DFT results

cubic aluminum monophosphide, substitutional sulfur on the phosphorus site (SP), defects of charge +1 at 1 × 10²⁰ cm⁻³, no scattering by free electrons or holes; PBEsol (partly with r2SCAN force constants) + T-matrix and Boltzmann transport (remark: the same calculation in r2SCAN missed its lab check on dopants that give free carriers; the defect's scattering is probably a little low); mean phonon relaxation rate due to defect scattering at 1 THz: 0.0032 ns⁻¹; mean phonon relaxation rate due to defect scattering at 1.5 THz: 0.019 ns⁻¹; mean phonon relaxation rate due to defect scattering at 2 THz: 0.080 ns⁻¹; mean phonon relaxation rate due to defect scattering at 3 THz: 1.4 ns⁻¹; mean phonon relaxation rate due to defect scattering at 4 THz: 7.1 ns⁻¹; mean phonon relaxation rate due to defect scattering at 6 THz: 4.4 ns⁻¹
aluminium nitride, substitutional carbon on the aluminum site (CAl), defects of charge +1 at 1 × 10²⁰ cm⁻³, no scattering by free electrons or holes; r2SCAN + T-matrix and Boltzmann transport (remark: this method missed its lab check on dopants that give free carriers; the defect's scattering is probably a little low); mean phonon relaxation rate due to defect scattering at 2 THz: 0.076 ns⁻¹; mean phonon relaxation rate due to defect scattering at 3 THz: 0.47 ns⁻¹; mean phonon relaxation rate due to defect scattering at 4 THz: 1.9 ns⁻¹; mean phonon relaxation rate due to defect scattering at 6 THz: 14 ns⁻¹; mean phonon relaxation rate due to defect scattering at 8 THz: 68 ns⁻¹; mean phonon relaxation rate due to defect scattering at 12 THz: 130 ns⁻¹